First-principles data

Q: What does rev-vdW-DF2 give for Mg2Sc6O (space group Fm-3m) (-4.5% biaxial strain in the (110) plane, other dimensions held)?
A: The density of electronic states g(E) within roughly 0.2 eV on either side of the Fermi level is 1.035 states/eV per atom.

Q: What does PET-MAD-S 1.6 (machine-learned potential) give for InSc3S6 (space group Cmc21) (remark: without LO-TO splitting)?
A: The ω_max(Γ) is 366 cm⁻¹.

Task: estimate the vdW-DF result for LaNiRuIn2 (space group P4/nmm).
Answer: density of electronic states g(E) within roughly 0.2 eV on either side of the Fermi level 0.532 states/eV per atom

Q: What does r²SCAN give for scheelite calcium tungsten oxide (remark: doubtful: two programs disagree under PBEsol)?
A: The extinction coefficient k at 193 nm is 0.787.

Q: What does HSE06+D3 give for TeO2 (space group C2/c) (+3% shear strain between [100] and [010])?
A: The average electron effective mass is 0.49 mₑ.

Q: What does DSH give for C4H8N2O2Se (space group P-1) (+3% uniaxial strain parallel to [010])?
A: The theoretical bandgap energy is 5.09 eV.

Q: What does TPSS give for PbCaTe2 (space group P4/mmm)?
A: The average electron effective mass is 0.14 mₑ.

Task: estimate the GGA-PBEsol result for Zn4PbSe5 (space group I-4m2) (remark: doubtful).
Answer: hole effective mass mh* harmonically averaged over directions 0.248 mₑ